Calculated properties

Ti at the bcc W Σ5 (310)[001] symmetric tilt GB, Γ = 1/0.79 atoms/nm² | DFT (PBEsol) (remark: the same calculation in r2SCAN missed its lab check) | segregation energy at the most stable site, relative to a substitutional site in bulk W (negative = favorable segregation) 0.13 eV